* CrIrAl2 [Fm-3m], (110) surface, 6.4 Å film: BEEF-vdW N(E) within ~0.2 eV of E_F 0.490 states/eV per atom, maximum local spin moment 3.243 μ_B
* ordered Hf0.75Zr0.25O2 [C2/m, no. 12], neutral Hf-site vacancy (VHf) (site 2 of 2), 36-atom cell: HSE06 avg. 1NN radial relaxation around the defect (+ outward, − inward) 0.172 Å, maximum host-atom displacement 0.483 Å
* Sc6Al2O [Fm-3m], Se substituting for O, 1 in 4: r²SCAN lattice constant a 8.955 Å, average nearest-neighbor distance at the 6-coordinate dopant site 2.491 Å, atomic volume change ΔΩ/Ω_0 4.351 %
* SrCdSbBr [R-3m, no. 166], neutral H in an interstitial position (H_i), 32-atom cell, from the pure elements: r2SCAN+D3(BJ) formation energy E_f 1.3 eV
* SrAgTeF [P4/nmm], (100) surface, 6.4 Å film: HSE06 calculated min. direct gap 1.165 eV
* Ga4BAs4Sb [R3m, no. 160]: r²SCAN lattice constant a 3.964 Å, c 48.79 Å, crystal density 5.336 g cm⁻³, avg. NN distance r_NN 2.365 Å, separation of the closest pair of atoms 2.068 Å
* Ti3Mo13 [Amm2]: r2SCAN+rVV10 N(E) within ~0.4 eV of E_F 0.600 states/eV per atom
* (100)-oriented TlGaSe2 surface [I4/mcm, no. 140], 11.9 Å film: HSE06 IP 6.2 eV
* (001)-oriented InMnI3 surface [C2/m, no. 12], 10.6 Å film: HSE12 (remark: not the ground state) conduction band minimum below the vacuum level 2.8 eV
* Mg2VO3 [Immm, no. 71]: MS1 maximum local spin moment 2.538 μ_B
* (100)-oriented PdAuAg4 surface [C2/m, no. 12], 4.3 Å film: r²SCAN surface energy per unit area 1.1 J m-2
* ZrGeSeTe3 [Cmc21, no. 36]: r2SCAN+D3(BJ) electron effective mass m* 0.44 m_e
* NiAs-type MgSe [P63/mmc], (10-10) surface, 10.0 Å film: BEEF-vdW surface energy per unit area 0.7 J m-2
* (001)-oriented Rh4InSe8 surface [F-43m, no. 216], 15.8 Å film: HSE06 calculated energy band gap 0.0 eV
* PdTeO3 [C2/m]: r2SCAN+rVV10 ΔH_f -0.8 eV per atom
* Mg5Pt3 [I4/mcm], (101) surface, 9.4 Å film: HISS (remark: doubtful: it includes the strain energy of another functional's geometry) surface energy per unit area 1.1 J m-2
* Ag2HgSeI2 [Cmc21]: evGW@r2SCAN calculated energy band gap 2.8 eV
* Pt6AgSn [P4/mmm, no. 123], neutral antisite Pt on the Sn sublattice (PtSn), 32-atom cell: HSE06 N(E) within ~0.4 eV of E_F 0.700 states/eV per atom
* Y6Al2C [Fm-3m], (111) surface, 22.1 Å film: N12 (remark: doubtful: it includes the strain energy of another functional's geometry) surface energy per unit area 1.2 J m-2
* (11-20)-oriented Co4PdNi surface [P-6m2, no. 187], 5.1 Å film: WC N(E) within ~0.2 eV of E_F 1.149 states/eV per atom, maximum local spin moment 1.940 μ_B
* Ca2CoSn8 [P4/mmm, no. 123], neutral Sn-site vacancy (VSn) (site 2 of 3), 33-atom cell, from the pure elements: TPSS (remark: doubtful: it includes the strain energy of another functional's geometry) formation energy E_f 0.8 eV
* (0001)-oriented Sc4Ir2Rh surface [R-3m, no. 166], 21.9 Å film: HSE12s calculated energy band gap 0.0 eV
* In6Al2N4AsP3 [Cm]: PBEsol atomic volume 21 A^3/atom
* AuGa, (10-10) slab, about 10 Å thick, with Si for the outermost Ga: HSE06 (remark: doubtful) N(E) within ~0.2 eV of E_F 0.280 states/eV per atom
* (001)-oriented Sc2NO surface [C2/c, no. 15], 8.9 Å film: PBEsol N(E) within ~0.2 eV of E_F 0.257 states/eV per atom
* Ge2SnSiO8 [Imm2, no. 44]: rigid-ion Morse (force field) bulk modulus B 263 GPa
* K2CuCoH6 [P-3m1, no. 164]: r²SCAN electron effective mass m* 0.84 m_e
* La6NiSn2 [Fm-3m], Zn substituting for Ni, 1 in 4: r2SCAN+rVV10+SOC N(E) within ~0.4 eV of E_F 0.999 states/eV per atom
* Ga2Al6P6BiSb [Cm, no. 8]: r²SCAN Sb–neighbour distance averaged over the 4 closest atoms 2.587 Å, Bi–neighbour distance averaged over the 4 closest atoms 2.628 Å
* Au3Ag2 [I4/mmm]: EAM (force field) lowest zone-centre optic mode frequency (negative when imaginary) 46.90 cm^-1
* double perovskite NaLa2IrO6, neutral O-site vacancy (VO) (site 3 of 3), 40-atom cell: N12 (remark: doubtful: the moment doesn't fit the electron count, so bands are partly filled on this k-mesh) total spin magnetic moment of the cell 2.397 μ_B, maximum local spin moment 0.934 μ_B
* Cs2Na2SeTe [P4mm]: PET-OMat-S (machine-learned potential) shear modulus (VRH average) 8.35 GPa, aggregate Young's modulus Y (VRH) 21.15 GPa, elastic tensor component C11 30.36 GPa, elastic tensor component C12 4.34 GPa, elastic tensor component C13 10.92 GPa, elastic tensor component C33 23.10 GPa